Computed values

| formula | space group | functional | maximum ρλ over the transport axes [×10⁻¹⁶ Ω m²] |
|---|---|---|---|
| Pd8In2As | P4/mmm | DFT-r2SCAN | 26.7 |